{"formula": "CuAu-ordered GaP0.5As0.5", "xc": "PET-OMAD-S (machine-learned potential)", "VRH shear modulus G [GPa]": 40.54, "E_Hill [GPa]": 102.3, "single-crystal elastic constant C11 [GPa]": 134.0, "single-crystal elastic constant C12 [GPa]": 27.91, "single-crystal elastic constant C13 [GPa]": 53.07, "single-crystal elastic constant C33 [GPa]": 106.5}